With r2SCAN ΔSCF on r2SCAN+rVV10 geometries, we obtain for a surface Pd atom (bonded to H and 9 Pd; level with the adsorbate-free surface's top heavy atom; one of 3 alike) beside the adsorbed product of the step SiH4 → SiH3* + H* on clean Pd(111) (θ = 0.95 nm⁻²) (remark: its lab check passed, but had no case like this; the product may have lower forms) a core-level Pd 3d5/2 binding energy (from the Fermi level, calibrated to one measured line) of 335.02 eV, a core-level Pd 3d5/2 binding-energy shift (relative to the substrate's own line) of -0.06 eV, an initial-state part of the Pd 3d5/2 shift (relative to the substrate's own line) of -0.32 eV and a final-state (screening) part of the Pd 3d5/2 shift (relative to the substrate's own line) of 0.26 eV.

With r2SCAN+rVV10, we obtain for a surface Ga atom (bonded to 3 As, and to Co of the adsorbate; 0.3 Å below the adsorbate-free surface's top heavy atom) beside intact adsorbed CoCp(CO)2 on clean GaAs(110) surface (θ = 0.74 nm⁻²) a shortest bond length Ga-As of 2.45 Å, a longest bond length Ga-As of 2.50 Å and a bond length Ga-Co (to the adsorbate) of 2.84 Å.

With LAK on r2SCAN geometries, we obtain for an O atom (bonded to 1 In, 1 Ga and 2 Zn; 2.71 Å from the defect) at interstitial H (charge -1; as H on metal; nearest metals Ga at 1.6 Å, Ga at 2.0 Å, Ga at 2.9 Å, In at 3.0 Å and Zn at 3.3 Å) in amorphous In-Ga-Zn oxide (In:Ga:Zn = 1:3:6) (remark: such values missed their lab check; a learned potential made the glass; usually not the lowest form at this charge) a quadrupole coupling C_Q of ¹⁷O of 2.64 MHz.

Calculations on a C atom (in C2H6InO; bonded to 2 H, C and In) of the adsorbed product of the step O-InEt2* + H2O → O-InEt(OH)* + C2H6 (earlier: InEt3 binds at O-H and loses Et as C2H6) on hydroxylated wurtzite ZnO(0001), with 5.6 bridging OH per nm² (coverage 0.92 per nm²) with PBEsol ΔSCF on r2SCAN+rVV10 geometries (remark: its lab check passed, but had no case like this; the slab has an unscreened polarization field; the slab's own field lowers the top's lines by roughly 0.2 eV against the substrate's; the product may have lower forms) yield a core-level C 1s binding energy (from the vacuum level of the adsorbate-free surface, calibrated to one measured line) of 287.86 eV.

Calculations on the vacancy-Be pair (Vac$_\text{As}$–Be$_\text{Ga}$) in CuAu-type In$_{0.5}$Ga$_{0.5}$As (In and Ga in alternate (001) planes (the real alloy is mostly random), charge 0, Cs symmetry, local vibrational mode: the highest of 3, mainly a stretch of As-Be) with PBEsol at r2SCAN's lattice yield a harmonic wavenumber (64-site cell, one k-point) of 536 cm-1.

With ωB97M-V//ωB97X-D3(BJ), we obtain for the gas-phase dissociation MoO2(NH2)(iPr-amd) → MoO(NH2)(iPr-amd) + O (iPr-amd: N,N'-diisopropylacetamidinato) (remark: not checked against measurements) a bond dissociation energy at 0 K of 5.45 eV.

With PBEsol on HSE06 geometries, we obtain for the Sr-F pair (Sr$_\text{Hf}$–F$_\text{O}$) in ferroelectric orthorhombic HfO$_2$ (charge 0, spin 1/2, on the O site with 3 Hf at a mean 2.10 Å, about C1 symmetry, nucleus: Hf with 7 O at 2.03 to 2.27 Å, 3.99 Å from the atom with the most spin) (remark: this charge is never the stable one; the electron may be partly the host's own) a net spin on the atom (in its Voronoi cell) of 0.009 electrons.

With r2SCAN meta-GGA, we obtain for the H-H pair (H$_\text{i}$–H$_\text{i}$) in 3C-SiC (3C polytype, charge 0, Cs symmetry, atom: the defect's H nearest to Si, with 1 Si as neighbours) a single-atom (Einstein) wavenumber (stiffest axis, with all other atoms held) of 2236 cm-1, a single-atom (Einstein) wavenumber (middle axis, with all other atoms held) of 1371 cm-1 and a single-atom (Einstein) wavenumber (softest axis, with all other atoms held) of 1363 cm-1.

Calculations on gaseous SiF(OSiH3) (name: fluoro(siloxo)silicon) with G0W0@ωB97X-D3(BJ)//ωB97X-D3(BJ) yield a binding energy of occupied level 1 (counted from the highest, with levels of like energy grouped) of 10.4 eV, a binding energy of occupied level 2 (counted from the highest, with levels of like energy grouped) of 12.3 eV, a binding energy of occupied level 3 (counted from the highest, with levels of like energy grouped) of 14.1 eV, a binding energy of occupied level 4 (counted from the highest, with levels of like energy grouped) of 14.4 eV, a binding energy of occupied level 5 (counted from the highest, with levels of like energy grouped) of 15.9 eV and a binding energy of occupied level 6 (counted from the highest, with levels of like energy grouped) of 15.9 eV.

Calculations on a substitutional Se dopant in cubic diamond (C) (charge +1, spin 1/2, about Cs symmetry, nucleus: C with 4 C at 1.54 to 1.57 Å, 2.95 Å from the atom with the most spin, mean of 2 alike) with PBEsol on HSE06 geometries yield an isotropic ¹³C hyperfine coupling a of 42.5 MHz, an axial ¹³C hyperfine coupling b (A∥ = a + 2b) of 0.93 MHz and a net spin on the atom (in its Voronoi cell) of 0.013 electrons.

With RPBE ΔSCF on r2SCAN+rVV10 geometries, we obtain for an F atom (bonded to C; one of 2 alike) of intact adsorbed CF3 on Ir(111), with a quarter layer of O in fcc hollows (2×2) (coverage 0.98 per nm²) (remark: not checked against measurements; a bond of the surface opens) a core-level F 1s binding-energy shift (relative to F bonded to H in gaseous HF, after adding the adsorbate-free surface's work function) of -2.15 eV.

With r2SCAN meta-GGA, we obtain for an In atom (bonded to 5 O; 2.92 Å from the defect) at an O vacancy holding two H (charge +2; as one H on metal and a hydroxyl; the missing O was bonded to 3 In and 1 Ga; nearest metals In at 2.1 Å, Ga at 2.2 Å, In at 2.2 Å, In at 2.5 Å and In at 3.4 Å) in amorphous indium-gallium oxide (3:1 In:Ga) (remark: not checked against measurements; a learned potential made the glass; without the cell's charged background, about 0.2 eV higher per unit of positive charge; with the core hole its sign may differ) an initial-state In 1s binding-energy shift (relative to its element's mean in the defect-free film) of 0.37 eV and an initial-state In 1s binding-energy shift (relative to the same atom without the defect) of 0.12 eV.

Calculations on gaseous SiCl2(NCMe) (name: (acetonitrile)dichlorosilicon) with binary-encounter-Bethe (BEB) theory on G0W0 levels//ωB97X-D3(BJ) (remark: not checked against measurements) yield a total electron-impact ionization cross section at 70 eV of 17.6 Å², a total electron-impact ionization cross section at 100 eV of 16.7 Å², a total electron-impact ionization cross section at 200 eV of 12.8 Å², a total electron-impact ionization cross section at 500 eV of 7.29 Å² and a total electron-impact ionization cross section at 1000 eV of 4.37 Å².

With BEEF-vdW on rescaled rev-vdW-DF2 geometries, we obtain for substitutional Zr at a site 5.2 Å below the Rh(110) surface (remark: the same calculation in rev-vdW-DF2 missed its lab check on pure metals) a substitution energy (Zr taken from solid Zr, Rh returned to solid Rh) of -2.29 eV.

Calculations on Nb on Si's site in diamond cubic Si (Fd-3m) with r2SCAN with HSE06 band edges (remark: such peaks were too low in GaN) yield an emission peak if radiative (hole capture at charge -1) of 0.63 eV.

With binary-encounter-Bethe (BEB) theory on G0W0 levels//ωB97X-D3(BJ), we obtain for gaseous Os(OH) (name: hydroxoosmium) (remark: not checked against measurements) an electron-impact ionization rate coefficient (Maxwellian electrons, kT = 2 eV) of 8.6e-16 m³/s, an electron-impact ionization rate coefficient (Maxwellian electrons, kT = 3 eV) of 4.8e-15 m³/s, an electron-impact ionization rate coefficient (Maxwellian electrons, kT = 5 eV) of 2.2e-14 m³/s and an electron-impact ionization rate coefficient (Maxwellian electrons, kT = 10 eV) of 8.6e-14 m³/s.

Calculations on the reactant complex of the gas-phase abstraction Sc(Me-amd)Cp2 + H → Sc(CH3NC(CH3)NCH2)Cp2 + H2 (doublet; Me-amd: N,N'-dimethylacetamidinate) with ωB97X-D3(BJ) yield an entropy at 298 K and 1 bar relative to the separated reactants of -65.0 J/(mol K), a total Hirshfeld charge on the first reactant's atoms of -0.01 e and a net spin population on the first reactant's atoms of 0.02.

With ωB97X-D3(BJ), we obtain for the transition state for the abstraction channel leading to RuH(PF$_3$)$_4$ + CH$_4$ in the gas-phase reaction of RuH$_2$(PF$_3$)$_4$ with CH$_3$ (doublet PES) a magnitude of the imaginary frequency of 208 cm-1, a total Hirshfeld charge on the first reactant's atoms of -0.02 e and a net spin population on the first reactant's atoms of 0.19.

With RPBE//r2SCAN+rVV10, we obtain for the etch step (*O)2SiF(OH) + HF(g) + HF(g) → (*O)SiF2(OH) + *OH + HF(g) (HF breaking the Si-O back bond, with a second HF as the proton's relay) on α-quartz SiO2(0001) with 9.7 geminal silanols per nm² (1.44 nm² cell) (remark: r2SCAN+rVV10 missed its lab check on barriers; a higher saddle may lie on the way; the saddle may be that of another motion) an activation barrier (from the adsorbed state) of 2.14 eV, a transition-state energy (relative to the separated reactants) of 1.48 eV and a reverse barrier (from the adsorbed products) of 1.40 eV.

Calculations on the band of the C-C stretch of CH3 bonded to C (mixed with the rock of CH3 bonded to C; antisymmetric N-C stretch of CH2 bonded to C and N; the higher in wavenumber of 2 such; one mode per cell) at the reacting site before the step O-SiH2(NEt2)* + H2O → O-SiH2(OH)* + HNEt2 (earlier: SiH2(NEt2)2 binds at O-H and loses NEt2 as HNEt2) on a-InGaZnO$_4$ with 6.9 surface OH sites per nm² (1.2 nm² surface cell) with rev-vdW-DF2 (remark: not checked against measurements; one small patch, and a learned potential made the glass) yield an infrared intensity (per cell, field normal to the surface) of 1.9 km/mol.

Calculations on an O atom (bonded to 3 In and 1 Zn; 3.75 Å from the defect) at an O vacancy with one H 6.0 Å away (charge -1; as H on metal; the missing O was bonded to 1 In and 2 Ga; the metals nearest to the vacant site are In at 2.0 Å, Zn at 2.3 Å, Ga at 2.5 Å, Ga at 3.0 Å and In at 3.1 Å) in amorphous 2:3:1 indium-gallium-zinc oxide with HSE06 on r2SCAN geometries (remark: such values missed their lab check; a learned potential made the glass; it may ionize in a larger cell; metals trap two of the electrons, and in HSE06 such forms are almost never as stable as charge +1) yield a quadrupole coupling C_Q of ¹⁷O of -2.74 MHz.

Calculations on adsorbed oxygen atoms on the Al/Cu-terminated η2-CuAl(001) surface, indexed with b < c < a (supercell area of 1.23 nm²) with rev-vdW-DF2 yield a work function (0.8 per nm²) of 4.38 eV and a mean Bader charge per adsorbate (0.8 per nm²) of -1.62 e.

With DD-r2SCAN, we obtain for the divacancy (Vac$_\text{Ge}$–Vac$_\text{Ge}$) in diamond-cubic Ge (lowest-energy structure taken separately for each charge) (remark: the spin is unsure) a transition level above valence band (0/-2) of 0.13 eV, a pressure coefficient of the transition level's height above the valence band (0/-2) of -8 meV/GPa and a pressure coefficient of the transition level's depth below the conduction band (0/-2) of 57 meV/GPa.

Calculations on a free-standing (100) film of 6 cation layers cut from non-polar orthorhombic (Pbcn) ZrO2 (indexed on a 5.0 × 5.6 × 5.2 Å cell, bare) with r2SCAN+rVV10 (remark: not checked against measurements; the Pbcn crystal isn't quite a minimum; it may have no barrier to the lower form; only metastable) yield an effective coordination number in cation layer 1 (counted from the surface, mean of both faces) of 4.75, an effective coordination number in cation layer 2 (counted from the surface, mean of both faces) of 6.25 and an effective coordination number in cation layer 3 (counted from the surface, mean of both faces) of 5.65.